Simulation summary

## LiHfIrGe (F4̄3m, no. 216), +1.5% shear strain between [001] and [110]
DFT-PBEsol results
remark: without LO-TO splitting
ω_max(Γ): 408 cm-1

## RbLiS (P-6m2)
hybrid DFT (HSE06) results
calculated energy band gap: 3.49 eV

## SrCa₃Se₈ (P2, no. 3)
PBE0 results
remark: doubtful: it includes the strain energy of another functional's geometry
ΔE_mix vs. C2/c SrSe₂ and C2/c CaSe₂: 3.864 meV atom⁻¹

## InAl4P5 (R3m)
DFT-PBEsol results
average electron effective mass: 0.33 mₑ